a tunnelling model on HSE06 + spin-orbit coupling gives In_Si at the a-Ti0.50Si0.50/Si contact (sample 19, plane 2, site 4, neighbours: 1 Ti, 4 Si) a log10(contact resistivity in ohm-cm²) of -9.05. a tunnelling model on r2SCAN (VASP, relaxed, spin orbit: False) gives B_Si at the a-Pt0.50Si0.50/Si contact (sample 2, plane 1, site 1, neighbours: 2 Pt, 2 Si) a log10(contact resistivity in ohm-cm²) of -9.26. a tunnelling model on r2SCAN (VASP, relaxed) predicts that S_Si at the a-Ti0.50Si0.50/Si contact (sample 26, plane 2, site 2, neighbours: 1 Ti, 4 Si) has a log10(contact resistivity in ohm-cm²) of -9.40. a tunnelling model on HSE06 + spin-orbit coupling predicts that Ga_Si in the film at the a-Ti0.50(Si,Ge)0.50/Si0.5Ge0.5 interface (sample 11, site 1, coordination: 2 Ge, 2 Si) has a log10(contact resistivity in ohm-cm²) of -9.15. a tunnelling model on HSE06 + spin-orbit coupling gives In for Si in plane 2 (site 2, with 1 Hf and 4 Si as neighbours) at a contact of amorphous Hf0.50Si0.50 on Si, sample 3 a log10(contact resistivity in ohm-cm²) of -8.73. a tunnelling model on r2SCAN (our DFT code, on VASP's structure) predicts that the Ga-doped a-Ti0.50Si0.50/Si contact (sample 15, dopant on Si site 10 in the film, coordination 6 Ti + 2 Si) has a log10(contact resistivity in ohm-cm²) of -8.96. a tunnelling model on r2SCAN (our DFT code, unrelaxed) predicts that the boron impurity in a cavity of the amorphous Ti0.50(Si,Ge)0.50 overlayer at its contact with the Si0.5Ge0.5 substrate (site 3, neighbouring 3 Ti, 4 Ge and 1 Si, sample 16) has a log10(contact resistivity in ohm-cm²) of -9.18. a tunnelling model on r2SCAN (VASP, relaxed, force limit: 0.01) predicts that S_Ge at film site 8 of the a-Ti0.62(Si,Ge)0.38/Si0.5Ge0.5 contact (9-fold Ti coordination, sample 3) has a log10(contact resistivity in ohm-cm²) of -8.97.